According to HSE06, CeTlCsF6 (space group P312, #149) has a calculated least direct gap of 3.71 eV, a calculated band gap with spin-orbit coupling of 3.62 eV and a calculated least direct gap with spin-orbit coupling of 3.62 eV.

At the r2SCAN level, BaPt2Ge2 (space group Cmcm) shows a resistivity times mean free path along worst axis of 39.8 ×10⁻¹⁶ Ω m².

According to r2SCAN, MgCuO2 (space group P2_1/m, #11) has a distance to the next valence band of its spin of 0.06 eV.

At the r2SCAN level, the Mössbauer signal from 237Np nuclei in Np2AgLiO2Te2 (space group P-4m2, #115) shows an isomer shift against NpAl2 (Np) of 26 mm/s.